- La2YThN4 (P2/c): r2SCAN density 7.89 g/cm³, energy above competing phases 21 meV/atom, cohesive energy 6.35 eV/atom, states at Fermi level 0.20 per eV per atom
- K11CuSi12O12N12 (P1): r²SCAN+rVV10 density 3.10 g/cm³, energy above competing phases 40 meV/atom, cohesive energy 5.28 eV/atom
- Ti2RuIr2GeSi(11-1) slab (Cc): r2SCAN (remark: may be polar) surface energy 2.37 J/m²
- Ni2SbTe (P-6m2): PBEsol net magnetic moment 0.00 μB per atom
- TcHg7GeAs6P6(01-12) slab (R3): r²SCAN+rVV10 (remark: perhaps lowered by a distortion) surface energy 0.35 J/m²
- Y5Ni10Ir2 (Imm2), interstitial He: r2SCAN (remark: in a cell of 17 atoms) binding energy of one added He atom -0.86 eV, volume that one added He atom takes up 2.5 Å³
- Hf4Te9 (R-3m): r²SCAN+rVV10 density 7.69 g/cm³, energy above competing phases 71 meV/atom, cohesive energy 4.63 eV/atom, states at Fermi level 0.29 per eV per atom
- RuTa2O6 (P42/mnm): r²SCAN+U net magnetic moment 0.00 μB per atom
- LaNb4S8 (P63/mmc): r2SCAN formation energy -1.57 eV per atom
- HfSnO4 (Cmmm): r2SCAN net magnetic moment 0.00 μB per atom
- Rh4Ga3Sn (P4/mmm): r2SCAN formation energy -0.61 eV per atom
- Ca2InNb3O10 (P21): r2SCAN formation energy -2.90 eV per atom